Calculated properties

Calculations on a free-standing rutile (P42/mnm) GeO2(100) slab with 6 cation layers (2×2 slab, coverage of 3 H2O per 51 Å² on each face) with r2SCAN+rVV10 (remark: not checked against measurements; sensitive to the arrangement of H; the k-mesh can miss a band edge) yield a VBM depth below the mean vacuum level of the two faces of 6.90 eV, an E_vac − E_CBM averaged over both faces of 4.05 eV and a calculated VBM–CBM gap (counting any surface states) of 2.9 eV.
With r2SCAN+rVV10, we obtain for a free-standing (110) film of 10 cation layers cut from rock salt (Fm-3m) ZnO (2×2 cell, with 3 H2O taken up on each face per 51 Å² cell) (remark: the same calculation in HSE06 missed its lab check; sensitive to the arrangement of H; the k-mesh can miss a band edge) an ionization energy from the bulk VBM averaged over both surfaces of 4.51 eV.